First-principles data

We ran HSE06-D3(BJ)//r2SCAN+rVV10 on the reaction Ru(cymene)(chd·H)* + H2 → Ru(chd·H)(H2)* + cymene (with the co-reactant's H-H bond parted) on non-crystalline HfO2 (OH coverage 6.7 nm⁻²) carrying the adduct of O-H* + Ru(cymene)(chd) → O-Ru(cymene)(chd·H)* (1.19 nm² cell) (remark: not checked against measurements; a lower path may exist; a structure isn't fully relaxed; crowded by its periodic images; one patch of a glass that a learned potential made; the saddle may be that of another motion) and found that its activation barrier from the adsorbed state is 1.29 eV and its apparent activation energy relative to the separated reactants is 1.14 eV.
When the reaction Mo(cht)(CO)3 → Mo(cht)(CO)2* + CO* (Mo(cht)(CO)3 = tricarbonyl(cycloheptatriene)molybdenum) at a full inhibitor layer of acetylacetone (enol) (bound by Hacac → C5H7O2* + ½ H2; 3.4 per nm²) on bare (100) face of TiN (1.78 nm² cell) is calculated with optB88-vdW//r2SCAN+rVV10 (remark: not checked against measurements; from a constrained structure, not a true saddle; its electronic state is in doubt), the activation barrier from the adsorbed state is 4.42 eV.
We ran optB88-vdW//r2SCAN+rVV10 on the reaction O-H* + Hf(MeCp)2Me(OMe) → O-Hf(MeCp)2Me* + MeOH (Hf(MeCp)2Me(OMe) = methoxo(methyl)bis(methylcyclopentadienyl)hafnium) on α-cristobalite SiO2(101) with 4.9 single silanols per nm² (1.63 nm² cell) (remark: r2SCAN+rVV10 missed its lab check on barriers) and found that its activation barrier from the adsorbed state is 0.34 eV and its apparent activation energy relative to the separated reactants is -0.97 eV.